DFT results

When CoYLa3 (space group C2/m) is calculated with r²SCAN, the interband ε2 (0.5 eV) is 64, the interband ε2 (0.75 eV) is 46, the interband ε2 (1 eV) is 37, the interband ε2 (1.25 eV) is 31, the interband ε2 (1.5 eV) is 26 and the interband ε2 (2 eV) is 23. We ran r²SCAN on AgSc6Te2 (space group P-62m) and found that its electrons per atom (filled shells, Te 5p) is 4.5 and its band centre from the Fermi level (filled shells, Te 5p) is -4.61 eV. We ran r²SCAN shifted to the HSE06 gap on sodium phosphorodithioate (space group Pbca) and found that its refractive index at long wavelengths is 1.78, its electronic permittivity is 3.16, its refractive index at 589 nm is 1.82, its birefringence at long wavelengths is 0.108, its birefringence at 589 nm is 0.121 and its Abbe number is 30. When Zn5Na (space group P6/mmm) is calculated with r²SCAN, the interband ε2 (3 eV) is 13 and the interband ε2 (5 eV) is 2.5.